crystal  space group  system  method  remark  result
OsRu  C2/m, monoclinic  -  DFT (r2SCAN)  doubtful: it includes the strain energy of another functional's geometry  energy of mixing from Os and Ru in the P63/mmc structure -10.86 meV/atom
Al3P2As  P3m1, trigonal  (11-20) facet, 9.8 Å film  DFT (r2SCAN)  -  ionization energy 5.83 eV